r2SCAN+rVV10 run on amorphous Ge0.38Te0.32Se0.3 (remark: a learned potential made the glass) finished: density = 4.935 g/cm3, Young's modulus = 22.3 GPa, mean coordination = 2.78, average bond distance = 2.539 angstrom, energy of formation = -0.0591 eV per atom
r2SCAN with HSE06's shift run on amorphous B64H15Si14C7 at 2.298 g/cm³ (remark: a learned potential made the glass; this method failed a lab check: refractive index) finished: RI at 633 nm = 3.464